Computed values

GaAlAs2 in Cm, -1.6% biaxial strain in the (100) plane by WC => calculated smallest direct gap 1.027 eV
MgZnO2 (magnesium zinc oxide) in No. 160, -1.2% (0001) biaxial strain by DFT (PBEsol) => strain-induced change in total energy 2.746 meV atom⁻¹, ⟨σ_∥⟩ (tension positive) -3.106 GPa